LDA (VWN) predicts that AuCaGa(110) (space group #12) (7.8 Å thick film) (remark: doubtful: it includes the strain energy of another functional's geometry) has a surface energy per unit area of 1.3 J/m². vdW-DF3-opt1 predicts that the (100) surface of CsCaBr3 (space group Cmcm) (6.4 Å film) (remark: doubtful: it includes the strain energy of another functional's geometry) has a surface energy per unit area of 0.4 J/m². HSE06 gives the (311) surface of NbRh3 (space group Pm-3m) (5.8 Å film) (remark: doubtful: it includes the strain energy of another functional's geometry) a surface energy per unit area of 2.9 J/m². EAM (force field) predicts that Ag₂Al(100) (space group #129) (7.1 Å thick film) has a surface energy per unit area of 1.1 J/m². r²SCAN+SOC gives the (100) surface of MgZn2SSe2 (space group I-4m2) (9.9 Å film) (remark: doubtful: it includes the strain energy of another functional's geometry) a surface energy per unit area of 0.5 J/m². PBEsol predicts that AgNiTi(110) (space group #107) (13.4 Å thick film) has a surface energy per unit area of 1.8 J/m². PBEsol gives GaSc₂Te(010) (space group #63) (11.0 Å thick film) a surface energy per unit area of 0.3 J/m². BEEF-vdW gives Cd₄MgS₂Te₃(112̄0) (space group #160) (6.6 Å thick film) (remark: doubtful: it includes the strain energy of another functional's geometry) a surface energy per unit area of 0.3 J/m². MS-B86bl predicts that Ba₂InSr(110) (space group #82) (10.0 Å thick film) (remark: doubtful: it includes the strain energy of another functional's geometry) has a surface energy per unit area of 0.4 J/m². HSE06 predicts that C₂HfN₃Ti₄(001) (space group #12) (19.3 Å thick film) (remark: doubtful: it includes the strain energy of another functional's geometry) has a surface energy per unit area of 2.5 J/m². HSE06 predicts that CdGeS₄Tl₂(100) (space group #121) (3.8 Å thick film) has a surface energy per unit area of 0.2 J/m². vdW-DF3-opt1 predicts that the (001) surface of ZrF4 (space group P21/c) (15.3 Å film) (remark: doubtful: it includes the strain energy of another functional's geometry) has a surface energy per unit area of 0.8 J/m². r²SCAN gives AlIrTaTc(110) (space group #216) (13.1 Å thick film) a surface energy per unit area of 2.9 J/m². PBEsol gives the (100) surface of Sr2Pt2In (space group C2/c) (14.9 Å film) a surface energy per unit area of 0.9 J/m². HSE06 gives CaGa₃Rh(100) (space group #107) (12.6 Å thick film) (remark: doubtful: it includes the strain energy of another functional's geometry) a surface energy per unit area of 1.0 J/m². r²SCAN gives the (110) surface of NaCdAs (space group F-43m) (9.2 Å film) a surface energy per unit area of 0.4 J/m².